Calculated properties

The band of the rock of CH3 bonded to Si (mixed with the torsion of OH bonded to Si; the 2nd highest in wavenumber of 3 such; one mode per cell) at the reacting site after the step O-H* + SiMe3(OMe) → O-SiMe2(OMe)* + CH4 on amorphous SiO2 with a surface OH density of 4.1 nm⁻² (in-plane cell area of 1.5 nm²) was studied in GGA-PBEsol (remark: not checked against measurements; one small patch, and a learned potential made the glass; the product may have lower forms; rough, from few k-points), where its infrared intensity (per cell, summed over both in-plane directions) equals 2.4 km/mol.